Computed values

We ran r2SCAN+D3(BJ) on ZrSn2Se6 (P-31m) and found that its calculated E_gap is 0.28 eV. We ran DFT-LDA on Au6Si (R-3m) and found that its ΔH_f is 0.08 eV/atom.